Q: What does HSE06 hybrid DFT give for Al3Ga3In2Sb8 (P3m1)?
A: The calculated bandgap energy is 0.63 eV.

Q: What does DFT-LDA give for TiGeSi2O8 (Pm)?
A: The calculated bandgap energy is 1.28 eV.